a slab model of the monoclinic HfO$_2$ (111) surface (P21/c, free-standing, 5 cation layers) (surface loading of 4 HF for every 49 Å² of each face) was studied in r2SCAN on r2SCAN+rVV10 geometries (remark: not checked against measurements), where its specific surface energy (mean of both faces, relative to the crystal and free HF at 0 K) equals -0.92 J m-2, its E$_{rel}$ w.r.t. monoclinic P21/c bulk and HF(g) at 0 K equals -277.9 meV per cation and its ΔE per adsorbed HF with respect to the clean film (negative when adsorption is favored) equals -1.822 eV.
Within r2SCAN on r2SCAN+rVV10 geometries, a free-standing (101) slab of polar orthorhombic (Pca21) ZrO$_2$ with 12 cation layers (spontaneous polarization along c, positive termination takes up 1 OH⁻ and negative termination 1 H⁺, both per 37 Å²) (remark: not checked against measurements) is found to have a specific surface energy (mean of both faces, relative to the crystal and free H2O at 0 K) of 1.20 J m-2, an E$_{rel}$ w.r.t. monoclinic P21/c bulk and H$_2$O(g) at 0 K of 281.8 meV per cation and a polymorph energy of the bulk from which the slab was cut, measured from the monoclinic (P21/c) bulk of 50.0 meV per cation.
an unsupported (100) nanosheet comprising 8 cationic layers of t-Hf$_{0.5}$Zr$_{0.5}$O$_2$ (P42/nmc) (indices for lattice parameters 3.6, 3.6 and 5.2 Å, cation planes alternately Hf and Zr, ε$_{biaxial}$ = +3%, pristine surfaces) was studied in r2SCAN on r2SCAN+rVV10 geometries (remark: not checked against measurements; it may have no barrier to the lower form; only metastable), where its specific surface energy (mean of both faces, relative to the equally strained crystal) equals 1.72 J m-2, its ΔE vs. unstrained bulk m-phase (P21/c) equals 670.2 meV per cation and its magnitude of the vacuum potential step across the slab equals 0.00 eV.
a free-standing (001) film of 10 cation layers cut from rutile (P42/mnm) TiO2 (bare) was studied in r2SCAN+rVV10 (remark: not checked against measurements), where its specific surface energy (mean of both faces) equals 1.67 J m-2 and its magnitude of the vacuum potential step across the slab equals 0.01 eV.